Computed values

At the r²SCAN level, the (100) surface of Zn2CdS3 (space group Cmc21) (11.9 Å film) shows a surface energy of 0.5 J/m2.
According to r²SCAN+rVV10, Nb1 Se2 Te2 W1 (space group P-6m2) has a bulk modulus of 40 GPa.
According to PBE, the (001) surface of Cu (thickness t = 21.7 Å) has a density of states within about 0.2 eV of the Fermi level of 0.303 states/eV per atom.
At the PBE level, the (11-20) surface of Cd2 Mg1 Se1 Te2 (space group P3m1) (thickness t = 9.1 Å) shows a calculated band gap of 1.7 eV.